Simulation summary

1. calcium tin oxide (Ca₂SnO₄) in Pbam: Kwant, on bands from HSE06 with spin-orbit coupling (remark: or more, for an indirect gap, without phonons) zero-bias tunnelling resistance-area product R0A 5 log₁₀ of Ω cm²